Simulation summary

SO₂/(2×2)-O/Ir(111) with a quarter monolayer of fcc-site O (molecular adsorbate, areal density 0.98 nm⁻²) was studied in vdW-DF2 (remark: not checked against measurements; a bond of the surface opens), where its adsorption energy (negative if bound) equals -0.77 eV. Within RPBE ΔSCF on r2SCAN+rVV10 geometries, a surface Ta atom (bonded to 5 N, and to Br of the adsorbate; 0.5 Å below the adsorbate-free surface's top heavy atom) beside reacted HBr (split into Br (on Ta) and H (on Ta)) on bare cubic TaN(100), distorted (coverage 0.65 per nm²) (remark: its lab check passed, but had no case like this; the thin slab distorts; the surface is metastable, as it has a lower form; the slab is probably too thin, so it may be 0.4 eV off; other products may be lower) is found to have a ΔBE(Ta 4f7/2) vs. the substrate peak of -0.08 eV.